DFT results

- hydrogen interstitial (H_i) in a-InGaZnO4 quenched at a rate of 3 K/ps, Fermi level at the conduction band edge, relative to ½H2: r2SCAN meta-GGA (remark: a learned potential made the glass; not checked against measurements) SD over samples of the formation energy at the ground-state site, q = +1 0.13 eV, standard deviation of the per-sample minimum formation energy over sites for q = -1 (non-hydride configurations excluded at q = -1) 0.16 eV
- tetragonal tungsten silicide (WSi2) (space group I4/mmm), unsupported nanowire of diameter 0.58 nm with its axis along [110], made, W3Si6 per period, 9 atoms in total: PBEsol on rescaled r²SCAN geometries (remark: this method missed its lab check on elements' work functions; partly reconstructed from the ideal cut) workfunction ϕ 4.77 eV
- wurtzite AlN with Mg on 4.17% of the cation sites and Ta on 2.08% of the cation sites, stress-free, one quasi-random Al45Mg2TaN48 cell, lowest unconstrained path found for polarization reversal in 48 formula units: HSE06 on r²SCAN+rVV10 geometries (remark: not checked against measurements) energy barrier for polarization reversal 85.5 meV per formula unit
- Si(100)-(2×1), with one H on each dimer atom, reaction Si-H* + TiI4 → Si-I* + TiHI3, 1.18 nm² cell: HSE06-D3(BJ)//r²SCAN+rVV10 (remark: not checked against measurements) adsorbed-product state energy with respect to the isolated reactants -0.44 eV, ΔE_rxn (separated reactants → separated products) 0.71 eV, desorption energy of the gaseous by-product 1.15 eV